Simulation summary

With transition-state theory on HSE06-D3(BJ)//r2SCAN+rVV10, we obtain for tetrakis(dimethylamido)hafnium adsorbed on a full inhibitor layer of FC6H4NH2 (bound by FC6H4NH2 + OH* → C6H5NF* + H2O; 3.3 per nm²), less one molecule per cell, on amorphous HfO$_2$ surface with an OH density of 6.7 nm⁻² (1.19 nm² cell) (remark: not checked against measurements; one patch of a glass that a learned potential made; with estimated vibrations) an Arrhenius activation energy for molecular desorption (250 °C) of 1.19 eV, a log10 of the molecular desorption rate constant in s⁻¹ at 150 °C of 4.9, a log10 of the molecular desorption rate constant in s⁻¹ at 250 °C of 7.6 and a log10 of the molecular desorption rate constant in s⁻¹ at 350 °C of 9.4.
Calculations on (1-ethyl-1,4-cyclohexadiene)(ethylbenzene)ruthenium adsorbed on native oxide of Co metal (wurtzite CoO(0001) model, 5.7 bridging OH groups per nm²) (1.40 nm² cell) with transition-state theory on r2SCAN+rVV10 (remark: not checked against measurements; crowded by its periodic images) yield an Arrhenius activation energy for molecular desorption (250 °C) of 0.96 eV, a log10 of the frequency factor for molecular desorption in s⁻¹ at 250 °C of 18.4, a log10 of the molecular desorption rate constant in s⁻¹ at 150 °C of 6.9, a log10 of the molecular desorption rate constant in s⁻¹ at 250 °C of 9.2, a log10 of the molecular desorption rate constant in s⁻¹ at 350 °C of 10.6 and a log10 of the molecular desorption rate constant in s⁻¹ at 450 °C of 11.7.
Calculations on Mo(CO)6 adsorbed on alpha-cristobalite SiO$_2$(101) with 4.9 surface hydroxyls per nm² present as single silanols (1.63 nm² cell) with transition-state theory on HSE06-D3(BJ)//r2SCAN+rVV10 (remark: not checked against measurements) yield an Arrhenius activation energy for molecular desorption (250 °C) of 0.50 eV, a log10 of the molecular desorption rate constant in s⁻¹ at 150 °C of 10.7, a log10 of the molecular desorption rate constant in s⁻¹ at 250 °C of 11.9, a log10 of the molecular desorption rate constant in s⁻¹ at 350 °C of 12.6 and a log10 of the molecular desorption rate constant in s⁻¹ at 450 °C of 13.1.
Calculations on GaCl3 adsorbed on a full inhibitor layer of butanethiol (bound by BuSH → C4H9S* + ½ H2; 5.6 per nm²), less one molecule per cell, on bare TiN(100) (1.78 nm² cell) with transition-state theory on optB88-vdW//r2SCAN+rVV10 (remark: not checked against measurements; the reference layer relaxed to a lower form; with estimated vibrations) yield an Arrhenius activation energy for molecular desorption (250 °C) of 0.48 eV, a log10 of the molecular desorption rate constant in s⁻¹ at 150 °C of 10.4, a log10 of the molecular desorption rate constant in s⁻¹ at 250 °C of 11.6 and a log10 of the molecular desorption rate constant in s⁻¹ at 350 °C of 12.3.